Calculated properties

| Formula | System | Method | Remark | Result |
|---|---|---|---|---|
| Si(100)-(2×1):H with one H bonded to each Si of every dimer | band of the C-H stretch of CH2 bonded to C and N (the lower in wavenumber of 2 such; 2 modes per cell) at the reacting site after the step Si-H* + Hf(NEtMe)4 → Si-Hf(NEtMe)3* + HNEtMe, 1.2 nm² supercell | r²SCAN+rVV10 | the product may have lower forms | lowest harmonic normal-mode frequency within the band 2940 cm-1; position of the band's highest-lying mode in the harmonic approximation 2949 cm-1; harmonic vibrational frequency for an electric field normal to the surface 2949 cm-1; harmonic wavenumber for an electric field parallel to the surface 2941 cm-1 |
| a-SiO₂ with 4.1 surface OH sites per nm² | band of the C-H stretch of CH3 bonded to N (the higher in wavenumber of 2 such; 3 modes per cell) at the reacting site after the step O-H* + SiMe2(NMe2)2 → O-SiMe(NMe2)2* + CH4, 1.5 nm² supercell | r²SCAN+rVV10 | such values missed their lab check in r2SCAN+rVV10; one small patch, and a learned potential made the glass; the product may have lower forms | lowest harmonic normal-mode frequency within the band 3041 cm-1; position of the band's highest-lying mode in the harmonic approximation 3050 cm-1 |